DFT results

According to DFT (r2SCAN), tetragonal HfGeN$_{2}$O (I4mm) has a volume of 15 Å³ per atom.

At the BLYP level, CaLa2Ru (R-3m) (remark: doubtful: it includes the strain energy of another functional's geometry) shows a formation energy of -0.2 eV per atom.